Computed values

Rh on Ru(0001) by RPBE with the computational hydrogen electrode → η(ORR) 1.19 V
Pd3Rh/Ir/Ru(0001) at +2% strain by RPBE with the computational hydrogen electrode → η(ORR) 1.02 V, hydrogen evolution reaction (HER) overpotential 0.13 V
Cu3Ni/Ni(111) by RPBE with the computational hydrogen electrode → η(ORR) 1.21 V, hydrogen evolution reaction (HER) overpotential 0.13 V
Au overlayer on Pt(111) (−1.5% applied strain) by RPBE with the computational hydrogen electrode → η(ORR) 0.880 V
Pd3Cu/Pd(111) at +1.4% strain by RPBE with the computational hydrogen electrode → η(ORR) 1.01 V
Pt3Au/Rh/Pd(111) at −2% strain by RPBE with the computational hydrogen electrode → η(ORR) 0.434 V, hydrogen evolution reaction (HER) overpotential 0.02 V
Ir3Pt/Ru(0001) by RPBE with the computational hydrogen electrode → η(ORR) 0.949 V, hydrogen evolution reaction (HER) overpotential 0.13 V
Rh3Ag/Ir(111) by RPBE with the computational hydrogen electrode → η(ORR) 1.19 V, hydrogen evolution reaction (HER) overpotential 0.32 V
Pt/Rh/Ru(0001) at −0.4% strain by RPBE with the computational hydrogen electrode → η(ORR) 0.535 V, hydrogen evolution reaction (HER) overpotential 0.13 V
Au(111) at −2% strain by RPBE with the computational hydrogen electrode → η(ORR) 0.788 V
Pt/Ir/Pd(111) at −1.3% strain by RPBE with the computational hydrogen electrode → η(ORR) 0.579 V, hydrogen evolution reaction (HER) overpotential 0.12 V
surface layer of Pd3Au on the (111) face of rhodium by RPBE with the computational hydrogen electrode → η(ORR) 0.465 V, hydrogen evolution reaction (HER) overpotential 0.02 V